With WC, we obtain for the La2BiTe(110) surface [I41/amd, No. 141] (9.2 Å thick film) a mean density of states in a window of roughly ±0.2 eV centred on EF of 0.573 states/eV per atom.